PET-OMat-S (machine-learned potential) run on Al2 Co1 Ni1 in #38 finished: energy of formation = -0.37 eV per atom